Calculated properties

amorphous ZrO2 on amorphous Al2O3, O vacancy (charge 0; 5.5 Å into the amorphous ZrO2 from the interface; nearest its centre are Zr at 2.1 Å, Zr at 2.1 Å and Zr at 2.1 Å) in a stack
functional: PBEsol on HSE06 geometries
remark: atoms' shifts narrowly missed their lab check; one small model of the interface
initial-state O 1s binding-energy shift caused by the defect (one atom 3.0 Å from the defect's centre): 0.00 eV
initial-state O 1s binding-energy shift caused by the defect (mean over 2 atoms 3.4 Å from the defect's centre, the lower in value of 2 sorts there): -0.07 eV
initial-state O 1s binding-energy shift caused by the defect (one atom 3.4 Å from the defect's centre, the higher in value of 2 sorts there): 0.05 eV
initial-state O 1s binding-energy shift caused by the defect (one atom 3.6 Å from the defect's centre): -0.03 eV
initial-state Zr 3d binding-energy shift caused by the defect (one atom 3.6 Å from the defect's centre): -0.10 eV
initial-state Zr 3d binding-energy shift caused by the defect (one atom 3.7 Å from the defect's centre): -0.08 eV